{"formula": "ScNb₂Rh₉", "sg": "P4/mmm", "case": "Pt at the Rh position (Pt(Rh)) (site 4 of 4), 11.1% Pt substitution", "xc": "HSE06", "near-Fermi-level density of states (DOS, window half-width ≈ 0.4 eV) [states/eV per atom]": 0.445}